Calculated properties

As measured, unstrained GaP0.5As0.5 (alloy, F-43m) has a band gap of 2.05 eV. CuPt-ordered Ga2PAs (space group R3m) (-0.5% biaxial strain in the (0001) plane) was studied in TPSSh, where its calculated E_gap equals 1.80 eV.

Cd5SSe3Te (space group R3m) was studied in TPSS, where its calculated E_gap equals 0.16 eV.

SrAuGaN (space group P4/nmm, no. 129) was studied in HISS+SOC, where its calculated E_gap equals 0.00 eV.

Within DFT (PBEsol), OsTlOCl4 (space group C2/m, no. 12) (+3% biaxial strain in the (100) plane) is found to have a calculated E_gap of 0.00 eV.

Within DFT (r2SCAN), Sc4SeS5 (space group Pm, no. 6) is found to have a calculated E_gap of 1.68 eV.

TaNbCo6Al4 (space group I4/mmm) (-2.25% biaxial strain in the (001) plane, other dimensions held) was studied in DFT (PBEsol), where its calculated E_gap equals 0.00 eV.

Within revTPSS, AcScTeO6 (space group P312, no. 149) is found to have a calculated E_gap of 3.13 eV.

Sn5S2Se2Te (space group R3m) (+1.2% biaxial strain in the (10-10) plane) was studied in r2SCAN+rVV10, where its calculated E_gap equals 0.17 eV.

LiZrRhSi (space group F-43m, no. 216) was studied in PBEsol+DMFT, where its calculated E_gap equals 1.60 eV.

ScGaAl2N4 (space group Pmm2, no. 25) was studied in WC, where its calculated E_gap equals 2.54 eV.

Within DD-RSH-CAM, SrCdO2 (space group Pnma, no. 62) is found to have a calculated E_gap of 3.04 eV.

Mn3FeAl4 (space group P4/mmm) was studied in PBEsol+SOC, where its calculated E_gap equals 0.00 eV.

Ti2FeIr2PtAl2 (space group P-4m2, no. 115) was studied in LAK, where its calculated E_gap equals 0.00 eV.

Within DFT (r2SCAN), Au4Cd2Sn3BiSb2 (space group I-42m, no. 121) is found to have a calculated E_gap of 0.00 eV.

Within AM05, Ga4In2PSb5 (space group P3m1) (-1.2% biaxial strain in the (11-20) plane) is found to have a calculated E_gap of 0.00 eV.

beta-HfMo2O8 (space group C2/c) (+1.5% uniaxial strain along [100]) was studied in hybrid DFT (HSE06), where its calculated E_gap equals 4.44 eV.